First-principles data

Mg₂GaVP₄ (I4̄) | HSEsol | calculated largest gap near EF: 0.679 eV | calculated E_LUMO − E_HOMO: 0.679 eV
Co₂CuAuIn₃Al₃ (Pm) | PBE | heat of formation: -0.15 eV/atom